Computed values

formula, symmetry, theory, result
CrTi2O6, P42/mnm, HSE06, E_f -2.72 eV atom⁻¹
Y2O2(CN2), Immm, r2SCAN, cell volume per atom 16.9 A^3/atom